[PET-OMat-S (machine-learned potential)] Pd2NiGe4 [R-3m]: lowest optical phonon at the zone centre (negative if imaginary) = 56.09 cm⁻¹